DFT results

With r2SCAN meta-GGA, we obtain for a Zn atom (bonded to 5 O; to 4 O without the defect; 2.46 Å from the defect) at interstitial H (charge -1; as a hydroxyl; nearest metals Ga at 2.3 Å, Zn at 2.5 Å, Zn at 2.8 Å, Ga at 2.9 Å and In at 2.9 Å) in amorphous In-Ga-Zn oxide (In:Ga:Zn = 2:3:1) (remark: not checked against measurements; a learned potential made the glass; it may ionize in a larger cell; metals trap two of the electrons, and in HSE06 such forms are almost never as stable as charge +1; without the cell's charged background, about 0.2 eV higher per unit of positive charge; with the core hole its sign may differ) an initial-state contribution to the Zn 1s binding energy shift from the average over Zn atoms in the defect-free film of -0.23 eV and a ΔEB(Zn 1s, initial state) with respect to the same site in the defect-free cell of -0.43 eV.
With r2SCAN meta-GGA, we obtain for a Zn atom (bonded to 4 O; 3.49 Å from the defect) at interstitial H (charge -1; as H on metal; nearest metals Zn at 1.7 Å, Zn at 1.7 Å, Zn at 2.2 Å, Zn at 2.8 Å and Zn at 3.4 Å) in amorphous Ga-Zn oxide (Ga:Zn = 1:5) (remark: not checked against measurements; a learned potential made the glass; usually not the lowest form at this charge; without the cell's charged background, about 0.2 eV higher per unit of positive charge; with the core hole its sign may differ) an initial-state contribution to the Zn 1s binding energy shift from the average over Zn atoms in the defect-free film of -0.22 eV and a ΔEB(Zn 1s, initial state) with respect to the same site in the defect-free cell of 0.10 eV.
With r2SCAN meta-GGA, we obtain for a Zn atom (bonded to 4 O; 2.51 Å from the defect) at two interstitial H from a split H2 (charge 0; as one H on metal and a hydroxyl; the metals nearest to either H are Zn at 1.6 Å, Zn at 2.4 Å, Zn at 2.5 Å, In at 2.6 Å and In at 2.7 Å) in amorphous In-Zn-O with In:Zn = 1:5 (remark: not checked against measurements; a learned potential made the glass; includes a lasting rearrangement of the glass; with the core hole its sign may differ) an initial-state contribution to the Zn 1s binding energy shift from the average over Zn atoms in the defect-free film of 0.01 eV and a ΔEB(Zn 1s, initial state) with respect to the same site in the defect-free cell of 0.38 eV.
Calculations on a Zn atom (bonded to 4 O; 2.73 Å from the defect) at an O vacancy (charge +2; the missing O was bonded to 2 In and 2 Zn; nearest metals In at 2.4 Å, Zn at 2.5 Å, Zn at 2.7 Å, In at 2.8 Å and Zn at 2.9 Å) in amorphous In-Zn-O with In:Zn = 1:2 with r2SCAN meta-GGA (remark: not checked against measurements; a learned potential made the glass; includes a lasting rearrangement of the glass; without the cell's charged background, about 0.2 eV higher per unit of positive charge; with the core hole its sign may differ) yield an initial-state contribution to the Zn 1s binding energy shift from the average over Zn atoms in the defect-free film of 0.39 eV and a ΔEB(Zn 1s, initial state) with respect to the same site in the defect-free cell of -0.14 eV.
With r2SCAN meta-GGA, we obtain for a Zn atom (bonded to 5 O; 3.40 Å from the defect) at an O vacancy (charge 0; the missing O was bonded to 1 In and 2 Zn; nearest metals Zn at 1.2 Å, In at 1.8 Å, Zn at 2.5 Å, Zn at 3.3 Å and Zn at 3.3 Å) in amorphous In-Ga-Zn-O (In:Ga:Zn = 2:1:3) (remark: not checked against measurements; a learned potential made the glass; with the core hole its sign may differ) an initial-state contribution to the Zn 1s binding energy shift from the average over Zn atoms in the defect-free film of -0.07 eV and a ΔEB(Zn 1s, initial state) with respect to the same site in the defect-free cell of 0.19 eV.
Calculations on a Zn atom (bonded to 5 O; 2.81 Å from the defect) at interstitial H (charge +1; as a hydroxyl; nearest metals Zn at 2.4 Å, Zn at 2.6 Å, Zn at 2.8 Å, Ga at 2.9 Å and In at 3.0 Å) in amorphous In-Ga-Zn-O (In:Ga:Zn = 1:1:2) with r2SCAN meta-GGA (remark: not checked against measurements; a learned potential made the glass; includes a lasting rearrangement of the glass; without the cell's charged background, about 0.2 eV higher per unit of positive charge; with the core hole its sign may differ) yield an initial-state contribution to the Zn 1s binding energy shift from the average over Zn atoms in the defect-free film of 0.27 eV and a ΔEB(Zn 1s, initial state) with respect to the same site in the defect-free cell of -0.14 eV.
With r2SCAN meta-GGA, we obtain for a Zn atom (bonded to 4 O; 3.38 Å from the defect) at an O vacancy holding two H (charge +2; as one H on metal and a hydroxyl; the missing O was bonded to 4 Zn; nearest metals Zn at 1.9 Å, Zn at 1.9 Å, Zn at 2.1 Å, Zn at 3.2 Å and Zn at 3.4 Å) in amorphous In-Zn oxide (In:Zn = 1:3) (remark: not checked against measurements; a learned potential made the glass; without the cell's charged background, about 0.2 eV higher per unit of positive charge; with the core hole its sign may differ) an initial-state contribution to the Zn 1s binding energy shift from the average over Zn atoms in the defect-free film of -0.12 eV and a ΔEB(Zn 1s, initial state) with respect to the same site in the defect-free cell of -0.18 eV.
Calculations on a Zn atom (bonded to 4 O; 2.69 Å from the defect) at interstitial H (charge -1; as a hydroxyl; nearest metals Zn at 2.4 Å, In at 2.6 Å, Ga at 2.6 Å, Ga at 2.6 Å and Zn at 2.7 Å) in amorphous In-Ga-Zn-O (In:Ga:Zn = 1:3:6) with r2SCAN meta-GGA (remark: not checked against measurements; a learned potential made the glass; metals trap two of the electrons, and in HSE06 such forms are almost never as stable as charge +1; without the cell's charged background, about 0.2 eV higher per unit of positive charge; with the core hole its sign may differ) yield an initial-state contribution to the Zn 1s binding energy shift from the average over Zn atoms in the defect-free film of 0.24 eV and a ΔEB(Zn 1s, initial state) with respect to the same site in the defect-free cell of 0.01 eV.